Simulation summary

ScPtP (space group Pnma) was studied in r2SCAN meta-GGA, where its mean atomic volume equals 15.8 Å³ per atom.

half-Heusler TiNiSb was studied in r2SCAN meta-GGA, where its largest local moment equals 0.45 μ_B, its μ_0M_s equals 0.00 T, its absolute DOS spin polarization at EF equals 0.0 % and its E(lowest non-FM order) − E(FM) equals -9 meV per magnetic atom.

Within r²SCAN+rVV10, KYCdTe₃ (space group P6₃mc) is found to have a net spin moment of 0.00 μ_B/atom.

CsHgScS₃ (space group Cmcm) was studied in r2SCAN meta-GGA, where its optical dielectric constant equals 5.51.

Within r²SCAN+rVV10, GeSe (space group Cmcm) is found to have a lowest optical phonon frequency at Γ of -119 cm^-1 and a wavenumber of the highest vibrational mode at the Brillouin zone center with TO–LO splitting of 235 cm^-1.

CaSnO3 (space group Cmcm) was studied in r2SCAN meta-GGA, where its static k value equals 12.5. When CaSnO3 (Pnma) is measured, the static permittivity is 14 (ceramic).

Within r2SCAN meta-GGA, potassium peroxodicarbonate (space group P1̄) is found to have an enthalpy of formation of -1.53 eV atom⁻¹.

Na₂SbH (space group Cmcm) was studied in r2SCAN meta-GGA, where its theoretical Kane energy EP of the lowest direct interband transition equals 2.72 eV and its theoretical optical absorption edge minus bandgap equals 0.35 eV.

Tl2Mg(CO3)2 (space group R-3m) was studied in HSE06 hybrid DFT, where its enthalpy of formation equals -1.58 eV atom⁻¹.

Within isotropic Eliashberg theory in r²SCAN, rock-salt TaC (space group Fm-3m) is found to have a superconducting critical temperature Tc from the isotropic Eliashberg equations of 11.4 K. Experiment gives it a superconducting temperature of 10.2 K.

Within DFT (PBEsol), Li₂SnBi (space group P4/mmm) (wavelength: 633, thickness: 10) is found to have a minimum ħω_p over polarizations of 6.28 eV, a principal plasma energy ratio ħω_p,mid/ħω_p,max of 1, a 633 nm reflectivity of 86 %, a negative of the ratio of the real to the imaginary part of the permittivity at 633 nm of 6.00, a L* colour parameter of 88 and a CIE a* of 7.

ZnHfF₆ (space group P4₂/m) was studied in r²SCAN, of the electrons alone, at long wavelengths, where its index of refraction (n) equals 1.619 and its n_max − n_min equals 0.005.

KLiCd₂Bi₂ (space group P3̄m1) was studied in r2SCAN meta-GGA, where its ρ_calc equals 6.34 g cm⁻³, its energy above the convex hull of competing phases equals 16 meV per atom, its atomisation energy per atom equals 1.90 eV atom⁻¹ and its density of states at the Fermi level equals 0.05 per eV per atom.

KSnSbAs2 (space group R3m) was studied in r²SCAN with spin-orbit coupling, where its VB-edge spin splitting Δv from r2SCAN equals 97 meV, its r²SCAN spin-splitting energy ΔE at the CBM equals 4 meV, its Rashba coupling strength αR at the bottom of the conduction band in r2SCAN equals 0.39 eV Å, its uniaxial spin fraction at the CB edge (r2SCAN) equals 50 % and its valence-band-edge valley splitting calculated with r²SCAN equals 97 meV.

Within r2SCAN meta-GGA, BiInMoO₆ (space group Pca2₁) is found to have a ρ_calc of 7.28 g cm⁻³, an energy above the convex hull of competing phases of 52 meV per atom and an atomisation energy per atom of 4.86 eV atom⁻¹.

LuAgPo₂ (space group P3m1) was studied in r²SCAN with spin-orbit coupling, where its Eg (r2SCAN+SOC) equals 0.18 eV.